First-principles data

1. Sr$_2$In$_2$AlPb (space group P3m1, No. 156): optB88-vdW (remark: doubtful: it includes the strain energy of another functional's geometry) formation energy -0.41 eV per atom
2. BaHfTi2O7 (space group Imma): r²SCAN formation energy -3.31 eV per atom